| Compound | Space group | Case | Theory | Remark | Result |
|---|---|---|---|---|---|
| cubic diamond (carbon) | - | Mg_C–Be_C complex, charge -2, atom: Mg with 1 Be at 1.92 Å and 12 C at 1.92 to 2.60 Å, part of the defect | r2SCAN ΔSCF | such values missed their lab check, which had only other elements; one k-point can split like atoms by about 0.3 eV; the frozen core may make Mg's shifts 10 to 20% too large | Mg 2p binding energy minus that of magnesium substituting for carbon in charge state -2 1.33 eV; initial-state contribution to the Mg 2p core-level shift relative to substitutional Mg on the C site in charge state -2 1.16 eV; core-hole screening contribution to the Mg 2p binding-energy shift with respect to substitutional Mg_C with charge -2 0.17 eV |
| cubic indium oxide | - | Mg_In–Hf_In complex, charge 0, on the In site with 6 O at 2.13 to 2.23 Å and the In site with 6 O at 2.18 Å, atom: Mg with 6 O at 2.11 to 2.25 Å, part of the defect | HSE06 ΔSCF on r2SCAN geometries | such values missed their lab check, which had only other elements; the frozen core may make Mg's shifts 10 to 20% too large | Mg 2p binding energy minus that of magnesium substituting for indium in charge state -1 0.54 eV |
| rhombohedral lanthanum aluminate | #167 | N_O–Mg_Al complex, charge +2, atom: Mg with 5 O at 1.93 to 1.99 Å, part of the defect | HSE06 ΔSCF on r2SCAN geometries | such values missed their lab check, which had only other elements; the frozen core may make Mg's shifts 10 to 20% too large | Mg 2p binding energy minus that of magnesium substituting for aluminum in charge state -1 0.80 eV |
| zinc blende gallium arsenide | - | Vac_As–Mg_Ga complex, charge 0, atom: Mg with 3 As at 2.60 to 2.64 Å and 1 Ga at 3.15 Å, part of the defect | HSE06 ΔSCF on r2SCAN geometries | such values missed their lab check, which had only other elements; one k-point can split like atoms by about 0.3 eV; the frozen core may make Mg's shifts 10 to 20% too large | Mg 2p binding energy minus that of magnesium substituting for gallium in charge state -1 1.09 eV |
| antiferrodistortive strontium titanate | - | H_i–Mg_Ti complex, charge -1, atom: Mg with 6 O at 1.95 to 2.08 Å and 1 H at 1.98 Å, part of the defect | r2SCAN ΔSCF | such values missed their lab check, which had only other elements; the frozen core may make Mg's shifts 10 to 20% too large | Mg 2p binding energy minus that of magnesium substituting for titanium in charge state -2 0.18 eV; initial-state contribution to the Mg 2p core-level shift relative to substitutional Mg on the Ti site in charge state -2 0.19 eV; core-hole screening contribution to the Mg 2p binding-energy shift with respect to substitutional Mg_Ti with charge -2 -0.01 eV |
| cubic Sc2O3 | Ia-3 | Mg on Sc's site next to N on O's site, charge 0, on the Sc site with 6 O at 2.08 to 2.16 Å, atom: Mg with 5 O at 1.97 to 2.14 Å, part of the defect | PBEsol ΔSCF on r2SCAN geometries | such values missed their lab check, which had only other elements; the frozen core may make Mg's shifts 10 to 20% too large | Mg 2p binding energy minus that of magnesium substituting for scandium in charge state -1 0.21 eV |
| rock salt magnesium oxide | - | vanadium dopant on a magnesium site, charge +3, atom: Mg with 6 O at 2.04 to 2.16 Å, 3.0 Å from the defect | HSE06 ΔSCF on r2SCAN geometries | such values missed their lab check, which had only other elements; the frozen core may make Mg's shifts 10 to 20% too large | change in magnesium 2p binding energy from its perfect-crystal value 1.23 eV |
| h-boron nitride | #194 | O_N–Mg_B complex, at the measured lattice, charge 0, atom: Mg with 3 N at 1.88 to 2.18 Å and 1 O at 1.92 Å, part of the defect | HSE06 ΔSCF on r2SCAN geometries | such values missed their lab check, which had only other elements; the frozen core may make Mg's shifts 10 to 20% too large | Mg 2p binding energy minus that of magnesium substituting for boron in charge state -1 2.01 eV |